First-principles data

| Formula | Case | Functional | Remark | Result |
|---|---|---|---|---|
| Hf₀.₅Zr₀.₅O₂ (polar orthorhombic, No. 29) doped with Sc and Nb on 12.5% and 12.5% of the cation sites respectively | stress-free, one quasi-random Hf12Zr12Sc4Nb4O64 cell, lowest unconstrained path found for polarization reversal in 32 formula units | r²SCAN+rVV10 | - | cell volume per cation at the saddle point 33.30 Å3; theoretical Eg (at the transition state) 3.62 eV |
| low-density a-InGaZnO₄ (ρ = 5.24 g/cm³) | O atom (bonded to 2 In and 2 Zn at 1.96 to 2.21 Å), defect-free, quenched sample 2 | HSE06 on r²SCAN geometries | such values missed their lab check; a learned potential made the glass | ¹⁷O quadrupole coupling constant (C_Q) -1.94 MHz |